Compound; Space group; Functional; Result
LiZr3In4; P4/mmm; r²SCAN; "interband ε2 (3 eV) 18; interband ε2 (5 eV) 8.6"
Ba2Sr3Al5Sn; P-6m2; r²SCAN; "plasma frequency 2.13 eV; rms Fermi velocity 4.66 ×10⁵ m/s; resistivity times mean free path 53.5 ×10⁻¹⁶ Ω m²; lowest plasma frequency 1.58 eV; highest plasma frequency 2.36 eV; resistivity times mean free path along best axis 43.5 ×10⁻¹⁶ Ω m²"
LaNiSn; Pnma; r²SCAN; "mean Bader charge (La) 1.32 e; mean Bader charge (Ni) -0.70 e; mean Bader charge (Sn) -0.62 e"
Ba3Au; P4/mmm; r²SCAN; "unscreened plasma energy of free electrons 2.78 eV; least unscreened plasma energy over polarisations 2.52 eV; lowest plasmon 7.91 eV; plasmonic quality −ε1/ε2 at 633 nm 0.44; sunlight absorbed by an opaque piece 46 %; daylight through a 10 nm film 48 %"